## a free-standing (001) film of 8 cation layers cut from polar orthorhombic (Pca21) Hf0.5Zr0.5O2, polar axis c, Hf and Zr in alternate planes, in-plane lattice relaxed, with areas as cut, bare, faces named by its polarization as cut
r2SCAN+rVV10 results
remark: not checked against measurements; the film left that phase as it relaxed, and what it became depends on the search
mean bond length in cation layer 7 (counted from the polarization's positive face): 2.112 Å
mean bond length in cation layer 8 (counted from the polarization's positive face): 2.070 Å

## polar o-phase (Pca21) ZrO₂ (101) film with 8 layers of metal ions and vacuum on both sides, polar along c, added Cl⁻/H⁺ ion pairs at 1 per 37 Å² cell, anion on the positive face and cation on the negative
r2SCAN+rVV10 results
remark: not checked against measurements
mean bond length in cation layer 7 (counted from the polarization's positive face): 2.140 Å
mean bond length in cation layer 8 (counted from the polarization's positive face): 2.078 Å

## free-standing GeO₂ in the rutile structure (P42/mnm, (001) slab, thickness = 16 cation layers), nothing adsorbed on either face
r2SCAN+rVV10 results
remark: not checked against measurements
mean bond length in cation layer 7 (counted from the surface, mean of both faces): 1.886 Å
mean bond length in cation layer 8 (counted from the surface, mean of both faces): 1.887 Å

## freestanding (100)-oriented film of rocksalt MgO (Fm-3m, 8 cation layers thick), 2×2 supercell, 2 HCl adsorbed on each surface per 35 Å² cell
r2SCAN+rVV10 results
remark: not checked against measurements; sensitive to the arrangement of H
mean bond length in cation layer 7 (counted from the face with the higher vacuum level): 2.090 Å
mean bond length in cation layer 8 (counted from the face with the higher vacuum level): 2.132 Å